First-principles data

a (100)-oriented K2NiF4-type Ba<sub>2</sub>O<sub>4</sub>Zr surface (film thickness 6.3 Å) was studied in HSE06, where its theoretical smallest direct gap equals 3.498 eV.
Within HSE06, Si incorporated on the Ge sublattice (Si<sub>Ge</sub>) in GeHf<sub>3</sub> (P1, triclinic) (substitution level 1/8) (remark: doubtful: it includes the strain energy of another functional's geometry) is found to have a substitution energy of -0.09 eV.
Within HSE06, Ag incorporated on the Al sublattice (Ag<sub>Al</sub>) (site 1 of 2) in D022 Al<sub>3</sub>Ta (I4/mmm, tetragonal) (substitution level 1/27) is found to have a density of states within about 0.4 eV of the Fermi level of 0.191 states/eV per atom.
Within HSE06, a neutral As vacancy in monazite-type LaAsO4 (P21/c) (24-atom cell, from the pure elements) is found to have a formation energy of 7.84 eV.
Within LDA, Mo incorporated on the Al sublattice (Mo<sub>Al</sub>) in AlN (Fm-3m, cubic) (substitution level 1/27) (remark: doubtful) is found to have a theoretical widest gap near the Fermi level of 1.343 eV. In experiments on undoped AlN (2H, P63mc), the band gap is 6.2 eV (300 K).
SrTa2O6 (C2/m) was studied in HSE06+BSE, where its binding energy of the lowest direct exciton equals 1.077 eV, its energy of the lowest bright exciton equals 4.684 eV and its refractive index at 589 nm with excitons equals 2.074.
Within r2SCAN, a neutral Sn vacancy (V<sub>Sn</sub>) (3-fold site) in InNi<sub>2</sub>Sn<sub>4</sub>Y<sub>4</sub> (P-1, triclinic) (33-site supercell, all Δμ = 0 relative to the elemental phases) is found to have a formation energy of 3.03 eV.
Se substituting for As in FrK2As (Fm-3m) (1 in 8) was studied in r2SCAN (remark: doubtful), where its substitution energy equals -0.73 eV.
Cd incorporated on the Zn sublattice (Cd<sub>Zn</sub>) in chalcopyrite As<sub>2</sub>SnZn (I-42d, tetragonal) (substitution level 1/8) was studied in evGW@r²SCAN, where its theoretical widest gap near the Fermi level equals 0.478 eV and its theoretical gap between filled and empty levels equals 0.478 eV. In experiments on undoped As2SnZn (I-42d), the band gap is 0.7 eV.
Within r²SCAN+rVV10, a freestanding sheet of SbSe<sub>2</sub> (P-3m1, trigonal) (number of layers: 1) is found to have a theoretical band gap of 0.00 eV.
Within PBEsol+D3, BS2 (P21/c) (remark: doubtful: it includes the strain energy of another functional's geometry) is found to have a formation energy of -0.45 eV/atom.
A (10-10) film of GdPdAl (about 12 Å thick, with Y for the outermost Gd) was studied in PBEsol, where its magnetic moment equals 1.59 μB/atom.